Calculated properties

Crystal & Symmetry & Case & Functional & Remark & Result & experiment \\
\hline
KScZr2O6 & Amm2 & - & r2SCAN meta-GGA & - & cell volume per atom 14 Å3/atom & - \\
AlIn₂P₂As & Imm2 & uniaxial [010] strain of -2% & MACE-MPA-0 (machine-learned potential) & - & strain energy 2.714 meV per atom; applied uniaxial stress (σ > 0 for tension) -1.727 GPa & - \\
CsCl-type CsBr & - & - & DFT (PBE) & - & static dielectric constant κ 10 & static permittivity 6.74 (CsCl structure, 350 K) \\
WPBr & P6̄m2 & - & vdW-DF & doubtful: it includes the strain energy of another functional's geometry & ΔE_f 0.1 eV atom⁻¹ & - \\